Calculated properties

DFT (PBEsol) predicts that the point defect Ni_{Rh} in LaRhSb2 in C2/m, no. 12 (1 out of 8) has a density of states within about 0.4 eV of the Fermi energy of 0.656 states/eV per atom. HSEsol gives Sc2AlSi2 in P4/mbm, no. 127 a density of states within about 0.4 eV of the Fermi energy of 0.285 states/eV per atom. r2SCAN+D3(BJ) gives a 2D sheet of ZrSHBr in R3m, no. 160 (2L) a thickness between the outermost atoms of 10.22 angstrom and an average interlayer spacing of 6.693 angstrom. r2SCAN+rVV10+SOC gives the (110) surface of BaCd2 in Imma (11.0 Å film) a theoretical band-gap energy of 0.00 eV. r2SCAN meta-GGA predicts that BeSiSb2 (1 1 0) in I-42d, no. 122 (film thickness 10.2 Å) has a mean nearest-neighbour (NN) spacing of 2.469 angstrom, a slab thickness d between the centres of the outermost atoms of 8.863 angstrom and a minimum interatomic distance of 2.400 angstrom. HSE06 hybrid DFT predicts that the point defect S_{As} (site 1 of 2) in In3PAsSb in Pm, no. 6 (1 out of 4) has a theoretical E_LUMO − E_HOMO of 0.000 eV. PET-OMat-S (machine-learned potential) predicts that HfPtNiZn in I-4m2, no. 119 has a C44 of 77.47 GPa and a VRH Poisson's ratio of 0.394. SCAN+rVV10 predicts that a neutral O interstitial in In2Ga3Al3Sb8 in P1 (32-atom cell, from the pure elements) (remark: doubtful: it includes the strain energy of another functional's geometry) has a formation energy of -2.50 eV. DFT-LDA predicts that the (100) surface of Ta2WMn in Pmma (8.9 Å film) (remark: doubtful: it includes the strain energy of another functional's geometry) has a γ_surf of 3.17 J/m². HISS gives Hf2PdCu2 (1 0 1) in P4/mbm, no. 127 (film thickness 12.3 Å) a density of states within about 0.2 eV of the Fermi energy of 0.579 states/eV per atom. HSE06 hybrid DFT predicts that the (10-10) surface of Y2Fe3Si in P63/mmc (13.2 Å film) has a density of states within about 0.2 eV of the Fermi energy of 0.359 states/eV per atom and a DOS spin polarization near EF of -17.37 %. LAK gives LaMoN2 in P4/mmm a theoretical band-gap energy of 0.00 eV. PBEsol+DMFT predicts that the point defect Mg_{Sr} in cubic perovskite strontium ferrate(IV) in Pm-3m, no. 221 (1 out of 7) has a maximum dynamically screened moment of a d shell in the paramagnetic state of 3.779 μ_B and a highest instantaneous on-site magnetic moment of the d electrons of 3.934 μ_B. HSEsol gives Hf2NiCu3Ga2 (11-20) in P3m1, no. 156 (film thickness 10.3 Å) a density of states within about 0.2 eV of the Fermi energy of 0.448 states/eV per atom. r2SCAN+D3(BJ)-ATM predicts that the (100) surface of B2NP in Pmn21 (10.0 Å film) has a γ_surf of 0.18 J/m². r2SCAN meta-GGA predicts that the point defect As_{Si} in LaCu2GeSi in I4mm, no. 107 (1 out of 5) has a density of states within about 0.4 eV of the Fermi energy of 0.237 states/eV per atom.